{"compound": "ordered InTe0.5Se0.5", "space_group": "Fmmm, No. 69", "system": "(010) in-plane biaxial strain of -0.75%", "method": "vdW-DF-cx", "strain energy Es [meV/atom]": 0.680, "direction-averaged in-plane stress σip (positive for tension) [GPa]": -0.512}
{"compound": "Ca2Al2Te5", "space_group": "P-3m1, No. 164", "system": "(0001) in-plane biaxial strain of +1.6%", "method": "PET-OMAD-S+D3(BJ) (machine-learned potential)", "strain energy Es [meV/atom]": 3.280, "direction-averaged in-plane stress σip (positive for tension) [GPa]": 1.040}
{"compound": "ordered Cu2ZnSi0.5Ge0.5Se3Te", "space_group": "Pm, No. 6", "system": "under +1.8% shear between [010] and [100]", "method": "DFT (PBEsol)", "strain energy Es [meV/atom]": 0.695, "shear component of the stress tensor [GPa]": 0.570}
{"compound": "NbPd2", "space_group": "Immm, No. 71", "system": "+2.4% biaxial (001) strain at constant perpendicular cell length", "method": "PET-OMat-S (machine-learned potential)", "strain energy Es [meV/atom]": 23.04, "direction-averaged in-plane stress σip (positive for tension) [GPa]": 9.035}
{"compound": "CrMn3Ni2", "space_group": "Amm2, No. 38", "system": "(001) in-plane biaxial strain of +2.4%", "method": "PET-OMAD-S (machine-learned potential)", "strain energy Es [meV/atom]": 12.98, "direction-averaged in-plane stress σip (positive for tension) [GPa]": 8.176}
{"compound": "Au", "system": "-2.4% [110] uniaxial strain", "method": "DFT (r2SCAN)", "remark": "doubtful: the k-mesh, or the interpolation on it, may be too coarse", "strain energy Es [meV/atom]": -0.083, "uniaxial stress (+ tensile, − compressive) [GPa]": -2.376}
{"compound": "Ag2InSeS2", "space_group": "Cc, No. 9", "system": "(001) in-plane biaxial strain of +1%", "method": "DFT (PBEsol)", "strain energy Es [meV/atom]": 1.122, "direction-averaged in-plane stress σip (positive for tension) [GPa]": 0.830}
{"compound": "AgCdHgBSe4", "space_group": "I-4, No. 82", "system": "+1% [100] uniaxial strain", "method": "DFT (PBEsol)", "strain energy Es [meV/atom]": 0.259, "uniaxial stress (+ tensile, − compressive) [GPa]": 0.365}